First-principles data

r2SCAN meta-GGA gives TiRuTe in F-43m a modulus of elasticity in shear of 59 GPa and an elastic modulus of 159 GPa.
r2SCAN meta-GGA predicts that Al16Pd5Ni2Sc6 in I4/mmm has a calculated E_gap of 0.00 eV.
r2SCAN meta-GGA gives Li2GdScNb20O32 in P1 a mean atomic volume of 12.9 Å3/atom.
r2SCAN meta-GGA gives Gd8PbO13 in C2/m a calculated density of 8.51 g/cm3, an E_hull (compound itself excluded from the hull) of 42 meV/atom and a crystal binding energy relative to isolated atoms of 6.72 eV/atom.